DFT results

(111) face of TiN with a full O adlayer, one-third H-capped, occupying the positions of the missing next N layer, O atom (bonded to O, and to Ti of the surface; accepting an H bond from O; one of 2 alike) of intact adsorbed O3, coverage = 1.08/nm2; PBEsol ΔSCF on r²SCAN+rVV10 geometries (remark: not checked against measurements; an idealized termination; at best metastable, as a reacted form is lower; a bond of the surface opens); core-level O 1s binding-energy shift (relative to O bonded to O in gaseous O3, after adding the adsorbate-free surface's work function) -6.85 eV
amorphous Al2O3 with an amorphous ZrO2 overlayer, O atom (bonded to 3 Zr at 2.04 to 2.22 Å; 0.7 Å into the amorphous ZrO2 from the interface) in a stack; PBEsol ΔSCF on HSE06 geometries (remark: atoms' shifts narrowly missed their lab check; one small model of the interface); core-level O 1s binding-energy shift (relative to the mean line inside the amorphous ZrO2) -0.02 eV; initial-state part of the O 1s shift (relative to the mean line inside the amorphous ZrO2) -0.04 eV; final-state (screening) part of the O 1s shift (relative to the mean line inside the amorphous ZrO2) 0.02 eV
amorphous In3GaZn2O8 with an amorphous Al2O3 overlayer, O atom (bonded to 2 Al at 1.75 to 1.91 Å and 1 In at 2.21 Å; 2.5 Å from the defect's centre; 0.9 Å into the amorphous Al2O3 from the interface) at an O vacancy (charge 0; 0.1 Å into the amorphous In3GaZn2O8 from the interface) in a stack; r²SCAN ΔSCF on HSE06 geometries (remark: atoms' shifts narrowly missed their lab check; one small model of the interface; not converged with the cell's size); core-level O 1s binding-energy shift (relative to the same atom without the defect) 0.42 eV
quartz (SiO2) in P3_221, trigonal, carbon interstitial defect, charge 0, atom: O with 1 C at 1.24 Å, part of the defect; PBEsol ΔSCF on r²SCAN geometries (remark: such values missed their lab check); core-level O 1s binding-energy shift (relative to the perfect crystal) -0.43 eV
H/Si(111) (1 ML, one H on each top Si), O atom (in C5H9O2; bonded to C, and to Si of the surface; accepting an H bond from O) of reacted acetylacetone (enol) (turned into C5H9O2 (with H from the slab, on Si)), coverage = 0.87/nm2; HSE06 ΔSCF on r²SCAN+rVV10 geometries (remark: not checked against measurements; other products may be lower); core-level O 1s binding-energy shift (relative to O bonded to C in gaseous Hacac) -0.86 eV
monoclinic HfO2, fluorine on the oxygen site, charge +1, on the O site with 3 Hf at 2.04 to 2.14 Å, atom: O with 4 Hf at 2.10 to 2.29 Å, 4.2 Å from the defect; HSE06 ΔSCF on r²SCAN geometries (remark: such values missed their lab check); core-level O 1s binding-energy shift (relative to the same site in the perfect crystal) 0.46 eV; core-level O 1s binding-energy shift (relative to the mean over O's sites in the perfect crystal) 0.72 eV
bare non-crystalline InGaZnO4, O atom (bonded to C and Si, and to Zn of the surface) of intact adsorbed Si(OEt)4, coverage = 0.86/nm2; HSE06 ΔSCF on r²SCAN+rVV10 geometries (remark: not checked against measurements; one small patch, and a learned potential made the glass; at best metastable, as a reacted form is lower); core-level O 1s binding-energy shift (relative to O bonded to C and Si in gaseous Si(OEt)4) 0.75 eV
orthorhombic Hf0.5Zr0.5O2 sandwiched between two TiN(111) electrodes with 5.6 extra O/nm², O atom (bonded to 2 Hf at 2.14 to 2.29 Å and 3 Ti at 2.17 to 2.47 Å; 1.5 Å outside the electrode's outer plane that the polarization points towards) in a stack; PBEsol ΔSCF on r²SCAN geometries (remark: atoms' shifts narrowly missed their lab check; one small model of the interface; the oxide has a head-to-head domain wall; the shift's zero is unsure by a few tenths of an eV); core-level O 1s binding-energy shift (relative to the mean line 3 to 5.5 Å from the metal in the orthorhombic Hf0.5Zr0.5O2) -0.02 eV; initial-state part of the O 1s shift (relative to the mean line 3 to 5.5 Å from the metal in the orthorhombic Hf0.5Zr0.5O2) 0.49 eV; final-state (screening) part of the O 1s shift (relative to the mean line 3 to 5.5 Å from the metal in the orthorhombic Hf0.5Zr0.5O2) -0.51 eV